{"formula": "Nb6CN2", "sg": "P-3m1, trigonal", "case": "-2% (0001) biaxial strain", "xc": "r²SCAN", "a-axis lattice constant [Å]": 3.067, "c [Å]": 14.91, "theoretical density [g/cc]": 8.163, "mean NN distance [Å]": 2.168, "minimum first-shell coordination distance d_min of N [Å]": 2.163, "longest N bond length in the first coordination shell [Å]": 2.167}